Computed values

Within r2SCAN, an O vacancy near the amorphous Al2O3/β-Ga2O3(-201) interface (1.1 Å into the amorphous Al2O3 from interface 1, at a site bonded to 3 Al) (remark: one site in one model; shallow levels aren't counted; a lower structure may be missing) is found to have a favored defect charge state with the Fermi level at E_V of β-Ga2O3 of 2 e and a stable defect charge with Fermi energy at the conduction band bottom of β-Ga2O3 of 0.00 e.